First-principles data

TiCoNiAl (space group No. 99) / PBE / E<sub>form</sub>: -0.51 eV atom⁻¹
Sc2InGaO6 (space group P1), P1 order with 57% unlike pairs / r2SCAN (remark: doubtful: it includes the strain energy of another functional's geometry) / E<sub>form</sub>: -2.80 eV atom⁻¹
AuAgHg<sub>2</sub> (space group No. 25) / PBEsol / E<sub>form</sub>: 0.02 eV atom⁻¹
ScB5P6 (space group Amm2) / PBE+D3(BJ) / E<sub>form</sub>: 0.18 eV atom⁻¹